Simulation summary

ordered In0.75Al0.25N (Pc), +2% biaxial strain in the (001) plane | r2SCAN | E(ε) − E(0) 9.339 meV per atom | direction-averaged in-plane stress σip (positive for tension) 5.406 GPa